Simulation summary

r2SCAN gives orthorhombic YCrS3 [#62] a largest site-resolved magnetic moment of 2.73 μB, a magnetization of 0.37 T and a ferromagnetic stabilization energy relative to the lowest competing magnetic order of 1 meV per magnetic atom.